Computed values

Calculations on Ge-substituted Hf₀.₅Zr₀.₅O₂ (monoclinic, P21/c) with a Ge cation fraction of 6.25% (in-plane lattice fixed to the polar phase's (111) plane at -1% biaxial strain, most stable orientation of this phase, one Hf₁₅Zr₁₅Ge₂O₆₄ special quasirandom structure) with PBEsol (remark: not checked against measurements; the monoclinic phase is strongly distorted) yield a shortest axis of the pseudocubic unit cell of 5.042 Å, an intermediate edge length of the pseudocubic cell of 5.145 Å and a largest pseudocubic lattice parameter of 5.361 Å. Calculations on a polar o-phase (Pca21) ZrO₂ (100) film with 4 layers of metal ions and vacuum on both sides (c-axis polarization, 2 H₂O added to each side of the slab, in-plane cell area 26 Å²) with r2SCAN+rVV10 (remark: not checked against measurements) yield a relative polar displacement (film center/bulk, along P_bulk) of 96 %, a magnitude of the lateral cation–anion polar displacement at the film's mid-thickness of 0.276 Å and an out-of-plane polar displacement of cations relative to anions at the film centre (magnitude) of 0.000 Å. Calculations on the Ru(C₆H₆)(chd)/N₂O thermal ALD process for Ru on Ru(0001) (doses: 10 Pa for 2 s then 100 Pa for 10 s, with 5 s purges, chd: 1,3-cyclohexadiene) with a mean-field microkinetic model on r2SCAN+rVV10//rev-vdW-DF2 (worse than guessing on published processes) (remark: this model missed its lab check; the model has no sink for the precursor's carbon, so any that stays limits growth; no growth of Ru, with solid C favoured; that may be false, as this functional puts deposition too far uphill; not yet steady) yield a net GPC (Ru, 200 °C) of 0.0073 atoms/nm². With r2SCAN+rVV10, we obtain for one Pd atom on a free-standing 1H-WSe₂ monolayer with an Se tetravacancy, two adjacent sites vacant in both the top and bottom faces (remark: not checked against measurements; leaving the opening costs more) a penetration barrier through the sheet from the landing site of 1.40 eV. Calculations on an ordered monolayer of the silanetriol C12H25F3O3Si (O-H* + R-Si(OH)3 → O-Si(OH)2R* + H2O, R = 12,12,12-trifluorododecyl) on hydroxylated (0001) surface of α-quartz SiO₂ (geminal silanols, 9.7 OH/nm²) (Γ = 3.25 molecules nm⁻², 2/cell) with optB88-vdW on rev-vdW-DF2 geometries (remark: not checked against measurements; the silanes aren't cross-linked) yield a monolayer formation energy per molecule from the uncoated substrate and the vapor (negative values favorable) of -1.96 eV. With PBE0-D3(BJ)//ωB97X-D3(BJ), we obtain for the gas-phase dissociative electron attachment e⁻ + nOctSH → CH3CH2CH2CH2CH2CH2CH2CHSH⁻ + H (parent molecule: 1-octanethiol) (remark: not checked against measurements) a thermochemical threshold at 0 K of 3.25 eV. Calculations on substitutional Si on the Ga site next to substitutional N on the O site in Ga1 In1 O4 Zn1 (P2/m, No. 10) (chemically ordered cations, lowest-energy relaxed structure in each charge state) with DD-r2SCAN (remark: not checked against measurements) yield a (+1/0) CTL above the VBM of 2.16 eV, a rate of change with pressure of ET − EV for the (+1/0) level of -16 meV/GPa and a ∂(E_CBM − ε(+1/0))/∂P of 39 meV/GPa. With r2SCAN+rVV10, we obtain for the reaction C3H8(g) → CH(CH3)2* + H* (dissociative adsorption) at two neighbouring top atoms (bare Si and bare Si) on otherwise H-saturated 4H-SiC(0001) (0.98 nm² slab cell) a Bader charge on the reacting C atom in the transition state of -0.43 e and a Bader charge on the reacting H atom in the transition state of 0.06 e. With a collision-limit estimate on CCSD(T)//PBE0-D3(BJ), we obtain for the gas-phase reaction SMe2 → SMe + Me (remark: not checked against measurements) an upper bound on log10(k∞/s⁻¹) at 200 °C of -14.9, an upper bound on log10(k∞/s⁻¹) at 300 °C of -9.1 and an upper bound on log10(k∞/s⁻¹) at 400 °C of -5.0. Calculations on C on O's site in HfZrO4 (Pc) (polar orthorhombic phase, Hf and Zr in alternate (001) planes, charge +2, on the O site with 2 Hf at 2.12 to 2.24 Å and 2 Zr at 2.15 to 2.26 Å) with r2SCAN (remark: such values missed their lab check, which had only other elements; the frozen core may make Hf's shifts 10 to 20% too large) yield an initial-state shift in Hf 4f core-electron binding energy (ΔCEBE) from its perfect-crystal value, for a single atom 2.1 Å from the defect center of -0.32 eV and an initial-state shift in Hf 4f core-electron binding energy (ΔCEBE) from its perfect-crystal value, for a single atom 3.0 Å from the defect center of 0.27 eV. Calculations on the reaction CH3NH* → CH3N* + H* on Si-terminated MnP-type RhSi(011) (axes b < a < c) with rev-vdW-DF2 (remark: this method missed its lab check) yield an ETS − EIS, with the adsorbed reactant as initial state of 1.65 eV. Calculations on monoclinic HfO₂, space group P21/c, with La on 6.25% and W on 3.12% of cation sites (0 GPa, Hf₂₉La₂WO₆₄ quasirandom supercell, single configuration) with r2SCAN+rVV10 yield an effective coordination number of La of 6.6, a mean bond length of lanthanum atoms of 2.349 Å, an effective coordination number of Hf of 6.7, a mean bond length of hafnium atoms of 2.129 Å, an effective coordination number of W of 6.0 and a mean bond length of tungsten atoms of 1.958 Å. Calculations on Sb on Al's site in ScAl7N8 (Cm) (an ordered alloy, on the 2a site with 4 N neighbours at a mean 1.91 Å) with HSE06 (remark: a charge may not be stable; the host's gap may be too narrow) yield a (0/−1) CTL above the VBM of 4.28 eV, a (0/−1) CTL below the CBM of 1.10 eV, a (−1/−2) CTL above the VBM of 4.36 eV and a (−1/−2) CTL below the CBM of 1.02 eV. With transition-state theory with Eckart tunneling on ωB97M-V//ωB97X-D3(BJ), we obtain for the gas-phase protolysis MoO2Cl2 + (CH3)2NNH2 → MoO2(CH3N(CH3)NH)Cl + HCl (remark: this method missed its lab check on rates) a log10 k_HPL at 100 °C (k in cm³/molecule/s) of -17.6, a log10 k_HPL at 200 °C (k in cm³/molecule/s) of -17.2, a log10 k_HPL at 300 °C (k in cm³/molecule/s) of -16.9 and a log10 k_HPL at 400 °C (k in cm³/molecule/s) of -16.6. With r2SCAN+SOC + Boltzmann transport with a constant mean free path, we obtain for Nb1 P1 Se1 (Immm, No. 71) (r2SCAN-optimized geometry with lattice parameters a < b < c) (remark: not checked against measurements) a transverse orbital magnetoresistance Δρ/ρ at Bλ = 100 T nm (averaged over three axes) of 1.4 %, a transverse orbital magnetoresistance Δρ/ρ at Bλ = 1000 T nm (averaged over three axes) of 48 %, a longitudinal orbital MR (three-axis average, field × mean free path = 100 T nm) of 0.24 % and a longitudinal orbital MR (three-axis average, field × mean free path = 1000 T nm) of 6.9 %. Calculations on gaseous AsH2(vinyl) (name: vinylarsine) with ωB97X-D3(BJ) yield a center–ligand internuclear distance R(As–H) of 1.520 Å, a center–ligand internuclear distance R(As–C) of 1.942 Å, a C-As-H bond angle of 96 deg and an angle H-As-H of 92 deg. Calculations on the reaction Al(CH3CH(CH2)CH3)2(Cp)* → Al(CH3CH(CH2)CH3)(Cp)* + CH3CH(CH2)CH3* on Al-terminated θ-CuAl2(001) with optB88-vdW//rev-vdW-DF2 (remark: this method puts whole depositions too far uphill; a bond is so stretched that an adsorbate may be little more than its pieces) yield a reaction energy with each species adsorbed separately of -0.26 eV. With transition-state theory on r2SCAN+rVV10 (no better than guessing on published processes), we obtain for the initial uptake of MoCl5 after the inhibitor iodoethane (100 Pa; a layer with a one-molecule gap in each cell wherever it stays) on clean W(110) vs. a-Si₃N₄ bearing 4.3 NH₂/nm² and 4.3 NH/nm² (p_precursor = 10 Pa) (remark: this method missed its lab check on sticking probabilities; first steps on ideal surfaces, not a film's selectivity; one patch of a glass that a learned potential made; the slab has a lower form; this approach missed its lab check on selectivity; uptake on Si3N4 may be too high; uptake on W(110) may be too high) a log10 uptake rate on W(110) minus log10 uptake rate on Si₃N₄ at 250 °C of 0.0, a log10 uptake rate on W(110) minus log10 uptake rate on Si₃N₄ at 400 °C of 0.1 and a log10 uptake rate on W(110) minus log10 uptake rate on Si₃N₄ at 550 °C of 0.5. Calculations on the etch step (*Si)2(*SiH)SiH + H2O(g) → (*Si)(*SiH)SiH(OH) + *SiH (H2O breaking the Si-Si back bond) on Si(100)(2×1)-H, one H atop each dimer atom (lateral cell area of 1.18 nm²) with HSE06-D3(BJ)//r2SCAN+rVV10 (remark: not checked against measurements) yield an E_ads before reaction (negative = bound) of -0.22 eV and a ΔE_rxn (separated reactants → product) of 0.07 eV. With RPBE on rescaled rev-vdW-DF2 geometries, we obtain for B in place of one Ni atom 1.7 Å below the ferromagnetic Ni(100) surface (remark: the same calculation in rev-vdW-DF2 missed its lab check on pure metals) a substitution energy ΔE_sub (B source: BH₃ gas minus 3/2 H₂, Ni sink: bulk ferromagnetic Ni) of -0.45 eV and an energy of segregation from the corresponding site 5.2 Å deep to this site (negative if favorable) of -0.38 eV. Calculations on an O atom (bonded to 2 Si at 1.59 to 1.62 Å with an angle of 133°; 4.9 Å from the defect's centre; 4.7 Å into the amorphous SiO2 from the interface) at an O vacancy (charge 0; 4.4 Å into the amorphous SiO2 from the interface) in a stack of amorphous InGaZnO₄ capped with amorphous SiO₂ (model no. 2) with PBEsol ΔSCF on HSE06 geometries (remark: atoms' shifts narrowly missed their lab check; one small model of the interface; includes this model's interface dipole) yield an O 1s binding energy shift relative to the average inside the defect-free amorphous InGaZnO₄ of 1.92 eV, an initial-state contribution to the O 1s core-level shift relative to the mean line position inside defect-free amorphous InGaZnO₄ of 0.12 eV and a screening contribution to the O 1s binding-energy shift with respect to the average inside the a-InGaZnO₄ without the defect of 1.80 eV. With ωB97M-V/SMD//B3LYP-D4, we obtain for the first intermediate in the aqueous oxidation of the Si-Si bond of SiH2(OH)-Si(SiH3)2GeH3 (a cluster model of SiGe) by H2O2 (3 further explicit waters, etchant at 1 mol/L, multistep oxidation; at this point: adduct) a Si-Si Wiberg bond order (bond to the leaving group) of 0.87, a central Si atomic charge (IAO) of 0.94 e and a net atomic charge of the leaving Si from IAO population analysis of -0.19 e. Calculations on an O atom (bonded to 1 In, 1 Ga and 2 Zn; 2.53 Å from the defect) at an O vacancy (charge 0; the missing O was bonded to 1 In and 2 Ga; nearest metals Ga at 1.5 Å, Ga at 1.6 Å, In at 2.7 Å, Zn at 3.3 Å and In at 3.5 Å) in amorphous oxide with a metal composition of In:Ga:Zn = 1:3:2 with LAK on r2SCAN geometries (remark: such values missed their lab check; a learned potential made the glass) yield a NQCC C_Q for ¹⁷O of 2.23 MHz. Calculations on the gas-phase reaction In(iPr)Cl2 → InHCl2 + propene with transition-state theory on r2SCAN-D4//PBE0-D3(BJ) (remark: not checked against measurements) yield a base-10 logarithm of the high-pressure limiting rate constant (in s⁻¹) at 200 °C of -9.1, a base-10 logarithm of the high-pressure limiting rate constant (in s⁻¹) at 300 °C of -5.2 and a base-10 logarithm of the high-pressure limiting rate constant (in s⁻¹) at 400 °C of -2.4.